{"compound": "CaCuAs", "space_group": "P63/mmc, #194", "system": "As self-interstitial", "method": "r2SCAN with HSE06 band edges", "remark": "further charges may be stable", "acceptor ionization energy (0/-) [eV]": 0.01, "transition level ε(0/-) measured down from the CBM [eV]": 0.51, "transition level ε(-/2-) measured from the VBM [eV]": 0.41, "transition level ε(-/2-) measured down from the CBM [eV]": 0.10}
{"compound": "C12H6Li2O4 (dilithium naphthalenedicarboxylate)", "space_group": "P21/c, #14", "system": "Cl on the O site, Wyck. 4e, frac. coords [0.08, 0.04, 0.69]", "method": "r2SCAN+rVV10 with HSE06 band edges", "remark": "further charges may be stable", "0–0 transition energy for hole capture starting from charge state 0 [eV]": 1.77, "Franck–Condon relaxation energy on hole trapping by the 0 charge state [eV]": 0.36, "mean energy of the phonons coupled to hole capture by a centre of charge 0 [meV]": 138, "Huang–Rhys factor (lower bound) for hole capture in the 0 charge state": 2.6, "classical NMP hole-capture barrier (initial charge state 0) [eV]": 1.39, "emission peak energy for radiative hole capture in charge state 0 [eV]": 1.41}
{"compound": "CuTiF6 (copper(II) hexafluorotitanate)", "space_group": "P-1, #2", "system": "(001) surface, top layer a half layer of Cu, then 3 F", "method": "r²SCAN", "atom-projected moment m of the Cu atoms closest to the surface [μB]": 0.77}
{"compound": "Ag7TaS6", "space_group": "Pc", "system": "Cl on S's site, site 2a at 0.94 0.25 0.36", "method": "HSE06", "transition level ε(+/0) measured from the VBM [eV]": 1.67, "donor ionization energy (+/0) [eV]": 0.02}
{"compound": "Sr4AgZn3", "space_group": "Pmm2, #25", "system": "(010) surface, top layer Sr2AgZn, then Sr2Zn2", "method": "r²SCAN", "workfunction [eV]": 2.7}
{"compound": "defect chalcopyrite zinc aluminum selenide", "system": "In on the Zn site, in the growth regime where the defect forms most readily", "method": "r2SCAN with HSE06 band edges", "formation energy at the VBM for charge state +1 [eV]": -1.62, "formation energy at the VBM for charge state -1 [eV]": 3.81}
{"compound": "melilite-type Sr2ZnGe2O7", "system": "(100) surface, top layer O, then Sr, from the bulk band edges", "method": "r²SCAN", "valence band maximum below the vacuum level [eV]": 7.3}
{"compound": "ZrMnRh2", "space_group": "P4/mmm, #123", "system": "(001) surface, top layer a half layer of ZrMn, then 2 Rh", "method": "r²SCAN", "surface energy per unit area [J/m2]": 2.4}
{"compound": "NiMn4O8", "space_group": "C2/m, #12", "system": "(20-1) surface, top layer a half layer of Ni, then 2 O, from the bulk band edges", "method": "HSE06", "E_vac − E_CBM [eV]": 3.4}
{"compound": "Ba2BiSbO6", "space_group": "C2/m", "system": "Sb on Bi's site", "method": "HSE06", "transition level ε(2+/0) measured from the VBM [eV]": 1.52, "transition level ε(2+/0) measured down from the CBM [eV]": 1.29}
{"compound": "Nb2RuB2", "space_group": "P4/mnc, #128", "system": "(100) surface, top layer a half layer of Ru, then 2 B", "method": "r²SCAN", "surface energy per unit area [J/m2]": 3.1}
{"compound": "α-silver aluminium oxide", "system": "Al self-interstitial, chemical potentials set by the host's decomposition products", "method": "r2SCAN with HSE06 band edges", "remark": "further charges may be stable", "formation energy (E_F = E_g/2) [eV]": 7.68}
{"compound": "La2(SeO3)3", "space_group": "Pnma", "system": "O vacancy, site 8d at 0.07 0.04 0.85", "method": "r2SCAN with HSE06 band edges", "remark": "further charges may be stable", "free-to-bound emission linewidth at 300 K (electron capture in charge state +1) [eV]": 0.66}
{"compound": "Cu2ScO4", "space_group": "I41/a", "method": "r²SCAN", "Cu–O nearest-neighbor distance [angstrom]": 1.86, "Sc–O nearest-neighbor distance [angstrom]": 2.21}
{"compound": "Hf3SnO8", "space_group": "P2, #3", "system": "(001) surface, top layer 2 O, then HfSn, from the bulk band edges", "method": "r²SCAN", "E_vac − E_CBM [eV]": 3.2}
{"compound": "LaCuTeSe", "space_group": "P21/c, #14", "system": "(112) surface, top layer Te (out of La2CuTeSe), then La2CuSe (out of La2CuTeSe) and Se, from the bulk band edges", "method": "r2SCAN+rVV10", "E_vac − E_CBM [eV]": 4.2}
{"compound": "SnSbBS4", "space_group": "P21, #4", "system": "(001) surface, top layer SbS, then BS, from the bulk band edges", "method": "HSE06", "E_vac − E_CBM [eV]": 3.5}
{"compound": "MgHgZn2S4", "space_group": "I-42m, #121", "system": "(110) surface, top layer MgHgS2, then Zn2S2, from the bulk band edges", "method": "HSE06", "valence band maximum below the vacuum level [eV]": 6.6}
{"compound": "zinc-blende aluminium arsenide", "system": "Te-H pair (Te_As–H_i)", "method": "HSE06", "remark": "Te_As–H_i(+2) is lower with its parts further apart", "binding energy E_b (energy released on pairing) for Fermi level at the valence band maximum [eV]": -0.47}
{"compound": "zinc-blende CdTe", "space_group": "F-43m", "system": "As on Te's site next to As on Te's site", "method": "HSE06", "remark": "the host may rearrange around As_Te–As_Te(0); a lower state of As_Te–As_Te(-1) may be missing", "metastable acceptor ionization energy (0/-) [eV]": 0.48, "metastable transition level ε(0/-) measured down from the CBM [eV]": 1.03}
{"compound": "CsSH (cesium hydrogen sulfide)", "space_group": "I4/m, #87", "system": "(211) surface, top layer H, then Cs2S2, from the bulk band edges", "method": "r2SCAN+rVV10", "E_vac − E_CBM [eV]": 0.8}
{"compound": "AgInGeTe4", "space_group": "I-4", "system": "Cr on In's site, in the growth that favours it most", "method": "r2SCAN+rVV10 with HSE06 band edges", "formation energy at the VBM for charge state +2 [eV]": 1.43, "formation energy at the VBM for charge state +1 [eV]": 1.02, "formation energy at the VBM for charge state 0 [eV]": 1.20, "formation energy at the VBM for charge state -1 [eV]": 1.90, "formation energy at the VBM for charge state -2 [eV]": 3.16}
{"compound": "Mg2HgCdSe4", "space_group": "I-42m, #121", "system": "In on the Cd site", "method": "DD-RSH-CAM", "transition level ε(+/0) measured from the VBM [eV]": 2.56, "donor ionization energy (+/0) [eV]": 0.02}
{"compound": "BaLa2O4", "space_group": "Fd-3m, #227", "system": "Ba-on-La antisite", "method": "r2SCAN with HSE06 band edges", "remark": "further charges may be stable", "no. of unpaired e⁻ (charge 0)": 1, "no. of unpaired e⁻ (charge -1)": 0.00}
{"compound": "ZnO", "system": "Ti migration by the interstitial mechanism, wurtzite, charge +4", "method": "r²SCAN", "remark": "In r2SCAN a form with the displaced host atom further from the guest, or the host further rearranged, lies up to 0.5 eV below the lowest compact form; this method missed its lab check", "migration energy barrier E_m within the (0 0 1) plane [eV]": 1.32}
{"compound": "Cs2P3", "space_group": "Fmmm", "system": "(110) surface, ending in Cs over 2 P, from the bulk band edges", "method": "r2SCAN+rVV10", "E_vac − E_CBM [eV]": 1.7}
{"compound": "Sr6Te3SeS2", "space_group": "C2/m, #12", "system": "(010) surface, top layer Sr2TeS, then Sr2TeSe", "method": "r2SCAN+rVV10", "out-of-plane displacement of outer tellurium atoms (positive away from the slab centre) [angstrom]": 0.28, "out-of-plane displacement of outer sulfur atoms (positive away from the slab centre) [angstrom]": -0.25, "out-of-plane displacement of outer strontium atoms (positive away from the slab centre) [angstrom]": -0.17}
{"compound": "Mo2SeS3", "space_group": "P-6m2, #187", "system": "(0001) surface, top layer S, then Mo, S, S, Mo, S and S, from the bulk band edges", "method": "r2SCAN+rVV10", "E_vac − E_CBM [eV]": 4.6}
{"compound": "W2SeS3", "space_group": "P-6m2, #187", "system": "S–Se antisite pair, charge: 0", "method": "r2SCAN+rVV10", "formation energy of a close antisite pair [eV]": -0.13}
{"compound": "HfNb3O6", "space_group": "R-3, #148", "system": "(21-34) surface, top layer HfNb3O6, then HfNb3O6, from the bulk band edges", "method": "r²SCAN", "valence band maximum below the vacuum level [eV]": 4.1}
{"compound": "Sr2TaN3", "space_group": "Cmc21", "system": "interstitial N, in the growth that favours it most", "method": "r2SCAN with HSE06 band edges", "formation energy (E_F = E_g/2) [eV]": 2.28}
{"compound": "baylissite (K2Mg(CO3)2·4H2O)", "system": "(100) surface, top layer H, then O, from the bulk band edges", "method": "r2SCAN+rVV10", "valence band maximum below the vacuum level [eV]": 5.8}